Computed values

compound & symmetry & case & method & remark & result \\
\hline
Mg2Zn3O5 & I-4m2 & -1.5% uniaxial strain along [001] & rigid-ion Morse (force field) & - & mean atomic volume 11.8 Å³/atom \\
Pb₂TiSnO₆ & Pmm2 & at 2 GPa & PBEsol & - & me* 0.60 m₀ \\
ScZn2 & I4/mmm & - & PBEsol & without LO-TO splitting & highest-frequency Γ mode without LO–TO splitting 208 1/cm \\
BiScSeTe₂ & - & sheet, +4.8% uniaxial strain along a shortest lattice vector & HSEsol & - & theoretical electronic band gap 1.29 eV \\
neodymium oxide bromide & Cmme & - & PBE0 & - & theoretical electronic band gap 5.26 eV \\
2H-copper indium oxide & P6₃/mmc & - & LDA & - & formation energy -1.37 eV atom⁻¹ \\
KAlF4 & Cmmm & - & MS2 & doubtful: it includes the strain energy of another functional's geometry & formation energy -3.16 eV atom⁻¹ \\
orthorhombic platinum monosilicide & Pnma & - & PBE & - & average DOS within approximately ±0.2 eV of the Fermi level 0.232 states/eV per atom \\
Mg₂ZnHgSTe₃ & Pmm2 & - & r²SCAN & - & theoretical minimum direct energy gap 1.098 eV \\
KLaZr₂O₆ & P4/mmm & - & PBE & doubtful & orientationally averaged effective hole mass (harmonic average) 1.624 m₀ \\
hexagonal close-packed zinc metal & - & - & PBEsol & - & lowest optical phonon frequency at Γ (imaginary shown as negative) 76.96 1/cm \\
SnTiNb₂S₈ & P3m1 & on the lattice of SnZrNb2S8 & PBE+D3(BJ) & - & average DOS within approximately ±0.4 eV of the Fermi level 0.388 states/eV per atom \\
AlGa₂N₃ & Fmm2 & - & r2SCAN+rVV10 & - & orientationally averaged effective hole mass (harmonic average) 0.959 m₀ \\
ScGa₂AlO₆ & R3 & - & LDA & - & theoretical minimum direct energy gap 3.800 eV \\
Co₅Ag₂Cu & P3m1 & - & PET-OMat-S (machine-learned potential) & - & formation energy 0.24 eV atom⁻¹ \\
TaMo₂CuAl₇ & Cm & - & r2SCAN+rVV10 & doubtful: it includes the strain energy of another functional's geometry & formation energy -0.26 eV atom⁻¹ \\
NaMoC₃ & Pm3̄m & - & PBE & - & average DOS within approximately ±0.2 eV of the Fermi level 0.683 states/eV per atom \\
CuCoAl & Pmmm & on the lattice of CuRhAl & PBEsol & - & net magnetic moment μ 0.00 μB per atom \\
TaNbV₂O₁₀ & Pm & - & PBEsol+U & - & orientationally averaged effective hole mass (harmonic average) 2.005 m₀ \\
CsCl-type ZrRh & - & - & PBE & - & average DOS within approximately ±0.2 eV of the Fermi level 0.931 states/eV per atom; average vF 5.603 10⁵ m/s \\
PbZnS₂ & P3m1 & - & LDA & - & me* 0.36 m₀ \\
Nb₂WMoS₆Se₂ & - & sheet, +0.75% biaxial strain in its plane & PBEsol & - & work function Φ 5.97 eV \\
GePH₆F & - & sheet & PW91 & doubtful & ionization energy 6.54 eV \\
Mg₆LuSc & P6̄m2 & - & rVV10 & - & mean atomic volume 23.3 Å³/atom \\